DFT results

[HSE] (001)-oriented intermetallic TiGaAl surface (I4_1/amd), 12.0 Å film: E_vac − E_F = 4.22 eV
[r²SCAN] (001)-oriented intermetallic Nb6Mo5Ru surface (Immm), 20.3 Å film: E_vac − E_F = 4.52 eV
[r²SCAN] intermetallic Y2RhGa3, (10-10)-cut slab, about 14 Å thick (on the ordered crystal's own axes), with In for the outermost Ga: E_vac − E_F = 3.24 eV
[HSE06+D3(BJ)] Mo3Ta2S5Se5 (Cm), two-dimensional crystal, 2 layers (remark: doubtful): E_vac − E_F = 5.75 eV
[vdW-DF-cx] intermetallic MgLa2Ga2, (100)-cut slab, about 8 Å thick (on the ordered crystal's own axes), with Al for the outermost Ga: E_vac − E_F = 3.10 eV
[GGA-PBEsol] intermetallic ScZrIn, (100)-cut slab, about 8 Å thick, with Ga for the outermost In: E_vac − E_F = 3.30 eV
[HSE] (110)-oriented intermetallic TaNb4Ru5 surface (P4/m), 10.1 Å film: E_vac − E_F = 4.00 eV
[r2SCAN+SOC] (110)-oriented intermetallic CaMgAgGa surface (F-43m), 7.3 Å film: E_vac − E_F = 3.54 eV
[r²SCAN] Hf2Pt2AlSb (I-42d), (110) surface, 8.8 Å film: E_vac − E_F = 4.11 eV
[v2-sregTM] Ca3Pt2In3 (P-62m), (10-10) surface, 6.4 Å film: E_vac − E_F = 3.05 eV
[r2SCAN+D3(BJ)-ATM] (100)-oriented intermetallic V7Mo2 surface (C2/m), 4.5 Å film: E_vac − E_F = 3.64 eV
[HSEsol] lanthanum chromium arsenide (LaCrAs2), (11-20)-cut slab, about 8 Å thick (on the ordered crystal's own axes): E_vac − E_F = 3.71 eV